Simulation summary

Ga2NAs (R3m), +1.6% biaxial strain in the (0001) plane, other dimensions held by r²SCAN -> average nearest-neighbor distance ⟨dNN⟩ 2.111 angstrom, shortest N–neighbor distance in the first coordination shell 1.957 angstrom, distance from nitrogen to the furthest atom in its first coordination sphere 2.176 angstrom
CrCu3 (Pmmn), +2% biaxial strain in the (001) plane, other dimensions held by GGA-PBEsol -> average nearest-neighbor distance ⟨dNN⟩ 2.541 angstrom, shortest Cu–neighbor distance in the first coordination shell 2.531 angstrom, distance from copper to the furthest atom in its first coordination sphere 2.695 angstrom
strontium magnesium hydride (Sr2MgH6) (P-3m1, trigonal), +2% uniaxial strain along [11-20], other dimensions held by HSE -> average nearest-neighbor distance ⟨dNN⟩ 2.087 angstrom, shortest H–neighbor distance in the first coordination shell 1.942 angstrom, distance from hydrogen to the furthest atom in its first coordination sphere 1.963 angstrom
rhombohedral diantimony tritelluride, +2.25% shear strain between [1-100] and [0001] by HSE06+D3 -> average nearest-neighbor distance ⟨dNN⟩ 3.011 angstrom, shortest Te–neighbor distance in the first coordination shell 2.978 angstrom, distance from tellurium to the furthest atom in its first coordination sphere 3.152 angstrom
tetragonal Nb5Ge3, +1% biaxial strain in the (100) plane, other dimensions held by r²SCAN -> average nearest-neighbor distance ⟨dNN⟩ 2.644 angstrom, shortest Ge–neighbor distance in the first coordination shell 2.555 angstrom, distance from germanium to the furthest atom in its first coordination sphere 3.037 angstrom
intermetallic Hf3MnPd12 (P4/mmm, tetragonal), +1.5% shear strain between [001] and [110] by r²SCAN -> average nearest-neighbor distance ⟨dNN⟩ 2.764 angstrom, shortest Hf–neighbor distance in the first coordination shell 2.730 angstrom, distance from hafnium to the furthest atom in its first coordination sphere 2.885 angstrom
SO2 (Aea2), +1.6% uniaxial strain along [100], other dimensions held by HSE06+D3 -> average nearest-neighbor distance ⟨dNN⟩ 1.423 angstrom, shortest O–neighbor distance in the first coordination shell 1.423 angstrom, distance from oxygen to the furthest atom in its first coordination sphere 1.423 angstrom
palladium indium tin antimonide (Pd4In3Sn2Sb) (P3m1, trigonal), on the lattice of Au4In3Sn2Sb by r²SCAN -> average nearest-neighbor distance ⟨dNN⟩ 2.831 angstrom, avg. NN distance at the Pd site (8 neighbors) 2.879 angstrom